Simulation summary

α-cristobalite SiO₂ (101) with silanol number αOH = 4.9 nm⁻² (single silanols), C atom (in C8H19HfN2; bonded to 2 H, N and C; one of 3 alike) of the adsorbed product of the step O-Hf(NEt2)3* → O-Hf(NEt2)(NEtCHMe)* + HNEt2 (earlier: Hf(NEt2)4 binds at O-H and loses NEt2 as HNEt2), adsorption density 0.61 nm⁻² | r2SCAN ΔSCF on r2SCAN+rVV10 geometries (remark: not checked against measurements; the product may have lower forms) | core-level C 1s binding-energy shift (relative to C bonded to 2 H, N and C in gaseous Hf(NEt2)4) 0.00 eV | initial-state part of the C 1s shift (relative to C bonded to 2 H, N and C in gaseous Hf(NEt2)4) 0.36 eV | final-state (screening) part of the C 1s shift (relative to C bonded to 2 H, N and C in gaseous Hf(NEt2)4) -0.36 eV
hydroxylated α-Al2O3(0001), with 15.3 bridging OH per nm², C atom (in C10H14IrO4; bonded to O and 2 C; C-O 1.25 Å, C-C 1.42 to 1.51 Å; one of 2 alike) of the adsorbed product of the step O-H* + Ir(acac)3 → O-Ir(acac)2* + Hacac, coverage 0.73 per nm² | HSE06 ΔSCF on r2SCAN+rVV10 geometries (remark: not checked against measurements; the product may have lower forms) | core-level C 1s binding-energy shift (relative to C bonded to O and 2 C in gaseous Ir(acac)3) -0.99 eV